Computed values

## diffusion of the Ni vacancy along the coincidence interface of Si-terminated NiSi2(111) with Ti-terminated TiN(111), matched at 7:12 surface cells, rotated by 10.9°, TiN strained by -2.8% and -2.8%
r²SCAN results
remark: this method missed its lab check; an idealized interface
diffusion barrier along [-101]: 1.57 eV
diffusion barrier along [1-21]: 1.57 eV
excess migration barrier over bulk for the easiest direction: -0.66 eV
migration barrier in the easiest direction minus the bulk's, plus the segregation energy: -1.06 eV

## Al3Nb [I4/mmm], Nb on Al's site paired with one Al vacancy, D022 structure
r²SCAN results
remark: this method missed its lab check on diffusion in compounds; uses lower magnetic states in which it wasn't relaxed
Em in the basal plane: 1.48 eV
basal-plane diffusion activation energy Q, E_f + Em, stoichiometric composition at 300 °C: 5.04 eV
diffusion barrier within the basal plane with the lowest metastable state along the pathway as the energy zero: 0.70 eV
Em along c: 1.72 eV
activation energy for diffusion along c (formation + migration), stoichiometric crystal at 300 °C: 5.27 eV

## beta-Si3N4, V_N-mediated S_N diffusion, path: the lowest for long-range travel, charge +2
GGA-PBEsol results
remark: not checked against measurements
migration energy: 4.50 eV

## Rh [Fm-3m], Ta migration by the vacancy mechanism, path: the lowest for long-range travel, on Rh's site, paired with a vacancy of Rh
GGA-PBEsol results
migration energy: 2.01 eV

## hexagonal La2O3 [P-3m1, no. 164], F_i diffusion, path: the lowest for long-range travel within one plane, charge -1
r²SCAN results
remark: not checked against measurements
migration energy: 1.25 eV
migration volume (positive if pressure raises the barrier): 21.6 Å³
biaxial strain sensitivity of the activation energy for migration, (001) plane, tension positive: 96 meV/%
(∂Em/∂ε)_min over orientations, uniaxial stress along [100], tension positive: 0 meV/%
maximum strain derivative of the migration barrier over orientations, uniaxial stress along [100] (tensile strain positive): 54 meV/%

## the Si vacancy on Ca-terminated CrB-type CaSi(110), ideal cut, lowest-energy termination
GGA-PBEsol results
remark: the same calculation in r2SCAN missed its lab check on pure metals' adatoms; its lowest form is Ca vacancy plus Ca on Si's site; uses lower magnetic states in which it wasn't relaxed; this ideal face wouldn't be stable in equilibrium
migration barrier across [001]: 1.51 eV
Ea of diffusion ⊥ [001], formation energy included, stoichiometric crystal at 300 °C: 2.11 eV
TS energy across [001] relative to the unreconstructed defect: 1.31 eV

## monoclinic HfO2, Au_i diffusion, path: the lowest for long-range travel, charge +3
GGA-PBEsol results
remark: not checked against measurements
migration energy: 3.65 eV

## NiAl [Pm-3m], Au migration by the vacancy mechanism, on Al's site, paired with a vacancy of Al
r²SCAN results
remark: not checked against measurements; activation energies built on it missed their lab check
3D migration barrier: 2.64 eV
energy of the highest solute–vacancy exchange transition state above the lowest-energy solute–vacancy pair: 2.64 eV